Si on Hf's site next to interstitial Cu in monoclinic HfO2 [P21/c] (charge +2, C1 symmetry) was studied in RPBE at r2SCAN's lattice, where its defect bond length d_Si-O (shortest) equals 1.675 Å.